Computed values

PBEsol on r2SCAN+rVV10 geometries predicts that a slab model of the tetragonal HfO₂ (112) surface (P42/nmc, free-standing, 8 cation layers) (indexed using lattice constants 3.6 × 3.6 × 5.2 Å, uncoated, variable-cell relaxation in plane, as-cut area basis) (remark: not checked against measurements; the film left that phase as it relaxed, and what it became depends on the search) has a surface excess energy per unit area relative to the parent crystal, averaged over both sides of 1.170 J m-2, a ΔE vs. bulk monoclinic (P21/c) of 466.7 meV per cation and a magnitude of the vacuum potential step across the slab of 0.01 eV.
PBEsol on r2SCAN+rVV10 geometries predicts that a free-standing (001) film of 2 cation layers cut from polar orthorhombic (Pca21) ZrO2 (polar axis c, bare, faces named by its polarization as cut) (remark: not checked against measurements; the film left that phase as it relaxed, and what it became depends on the search) has a surface excess energy per unit area relative to the parent crystal, averaged over both sides of 1.266 J m-2, a ΔE vs. bulk monoclinic (P21/c) of 1106.5 meV per cation and a vacuum level offset ΔE_vac (positive polar face minus negative polar face) of 0.00 eV.
PBEsol on r2SCAN+rVV10 geometries gives a vacuum-separated Hf₀.₅Zr₀.₅O₂ (011) slab containing 8 cation planes and constructed from the non-centrosymmetric orthorhombic structure (space group Pca2_1) (polar c axis, alternating Hf and Zr planes, 1×2 supercell, 1 OH⁻ adsorbed on the positive surface and 1 H⁺ on the negative surface per 75 Å² cell) (remark: not checked against measurements; includes the effect of the field from its faces' net charge) a surface excess energy per unit area relative to the parent crystal and gaseous H₂O at 0 K, averaged over both sides of 1.346 J m-2 and an E − E_ref (ref.: bulk monoclinic P21/c with isolated H₂O at 0 K) of 449.0 meV per cation.